Computed values

Experimentally, Al2O3 (phase not stated) has a mean surface energy of 0.9 J/m². Within r²SCAN, the (102) surface of Al2O3 [Pna21] is found to have a surface energy of 1.84 J/m2.
Within r2SCAN+rVV10, PbCdZn4BeIn8Se20 [I-4, #82] is found to have a ρ_calc of 5.52 g/cc, an energy above the convex hull of competing phases of 46 meV atom⁻¹ and a cohesive energy of the solid of 3.26 eV atom⁻¹.
Within r²SCAN, Pd2MnSn [Fm-3m] is found to have a B_0 of 141 GPa.
Within r²SCAN, Ni6Rh3Sb7Te5 [P31m, #157] is found to have a ρ_calc of 8.07 g/cc, an energy above the convex hull of competing phases of 53 meV atom⁻¹, a cohesive energy of the solid of 3.80 eV atom⁻¹ and a density of states at the Fermi level of 0.39 per eV per atom.
In experiments on NbB2 (P6/mmm), the work function is 3.65 eV (probably effective work function, thermionic emission). the (11-22) AlB2-type NbB2 surface [P6/mmm, #191] was studied in r²SCAN, where its workfunction equals 4.32 eV.
Cu6Al19S32 [P-42m, #111] was studied in r²SCAN, where its heat of formation equals -1.11 eV atom⁻¹.
Within r²SCAN, Sr2Cu3NbO6 [P6_3/mcm, #193] is found to have a magnetization M of 0.00 μ_B/atom.
Within r2SCAN+rVV10, Sm(HSeO3)(SeO3)·2H2O [P2_12_12_1, #19] is found to have an ε_STH − ε_VBM of 2.79 eV and a self-trapped hole (STH) binding energy of 1.15 eV.